- Rb2Zn2OSe2 [C2/m], -1% uniaxial strain parallel to [100]: DFT (PBEsol) volume per atom 23.3 Å^3/atom